Calculated properties

Al₄TeSe₂S in #156, iodine dopant on a selenium site (site 1 of 2), on 1 of 8 sublattice sites | PBE+D3(BJ) (remark: doubtful: the moment doesn't fit the electron count, so bands are partly filled on this k-mesh) | total magnetization of the cell 0.780 Bohr magnetons | maximum atom-resolved spin moment 0.043 Bohr magnetons